{"compound": "palladium selenide (Pd₃Se)", "space_group": "Cmcm", "system": "(112) surface plane, Pd-terminated, with Se beneath", "method": "DFT (r2SCAN)", "work function [eV]": 5.1}
{"compound": "barium manganese antimonide (BaMnSb₂)", "space_group": "I4/mmm", "system": "(001) surface plane, terminated by half a plane of Sb, with Ba beneath", "method": "r²SCAN+rVV10", "work function [eV]": 4.7}
{"compound": "Ba3Ge5", "space_group": "Cmcm", "system": "(110) surface, ending in Ge over Ba", "method": "DFT (r2SCAN)", "work function [eV]": 2.8}
{"compound": "ScTiCu₄Ga₂ intermetallic", "space_group": "P4/mmm", "system": "(101) surface plane, Cu-terminated, with ScTi beneath", "method": "DFT (r2SCAN)", "work function [eV]": 3.7}
{"compound": "γ-brass Au₅Zn₈(100) surface", "system": "Au-terminated, with 2 Zn beneath", "method": "DFT (r2SCAN)", "work function [eV]": 4.6}
{"compound": "Ca2Ni3", "space_group": "Cmce", "system": "(010) surface, ending in Ca over Ni", "method": "DFT (r2SCAN)", "work function [eV]": 2.7}
{"compound": "V₂CuAl intermetallic", "space_group": "P2₁/m", "system": "(101̄) surface plane, Al-terminated, with Cu beneath", "method": "DFT (r2SCAN)", "work function [eV]": 4.6}
{"compound": "palladium indium arsenide (Pd₅InAs)", "space_group": "P4/mmm", "system": "(001) surface plane, terminated by half a plane of As, with 2 Pd beneath", "method": "DFT (r2SCAN)", "work function [eV]": 5.2}
{"compound": "manganese cobalt boride (Mn₃CoB₄)", "space_group": "Pm", "system": "(012) surface plane, terminated by 2 B, with 2 Mn beneath", "method": "DFT (r2SCAN)", "work function [eV]": 4.8}
{"compound": "CaNi₃ intermetallic", "space_group": "R3̄m", "system": "(101̄1) surface plane, Ca-terminated, with Ni beneath", "method": "DFT (r2SCAN)", "work function [eV]": 2.7}
{"compound": "delta3-molybdenum mononitride(101̄1) surface", "system": "N-terminated, with N and 4 Mo beneath", "measured": "MoN (phase not stated): work function 5.33 eV (capacitor top electrode material)", "method": "DFT (r2SCAN)", "work function [eV]": 3.8}
{"compound": "erbium copper germanide (ErCuGe)", "space_group": "P6₃mc", "system": "(101̄2) surface plane, terminated by half a plane of Cu, with Ge and 2 Er beneath", "method": "DFT (r2SCAN)", "work function [eV]": 3.5}